Computed values

According to PET-OMat-S (machine-learned potential), Y4Ag2ZnGa in R-3m has a bulk modulus of 62 GPa. According to GGA-PBEsol, AlMo3 in Fm-3m has a bulk modulus of 232 GPa. At the PET-OMat-S (machine-learned potential) level, Mn3Fe2Ni in P3m1 shows a bulk modulus of 95 GPa. According to GGA-PBEsol, Ti in Fm-3m, No. 225 has a bulk modulus of 114 GPa. Measurements on Ti (P63/mmc) find a bulk modulus of 107.7 GPa (293 K).